ZrVW [Imma, no. 74] | SCAN | calculated band gap 0.00 eV
KLaSeTe [R3m, no. 160] | HSE06 | calculated band gap 2.44 eV
Cd3HgSSe3 [Pm] | HSE06 | calculated band gap 1.16 eV
MgIr2Ga [P4/mmm, no. 123] | HSE06 | calculated band gap 0.00 eV
cubic VFeSb, +1.5% uniaxial strain along [001], other dimensions held | GW (G0W0@PBEsol) | calculated band gap 0.41 eV
Al3NPAs [P3m1, no. 156], +1% biaxial strain in the (11-20) plane, other dimensions held | HSE12 | calculated band gap 0.38 eV
ordered Pd3Te1.5Se0.5 [R3, no. 146] | MS1 | calculated band gap 0.00 eV
Ag3AuTeSe [R3, no. 146], -0.8% biaxial strain in the (0001) plane | M08-HX | calculated band gap 3.65 eV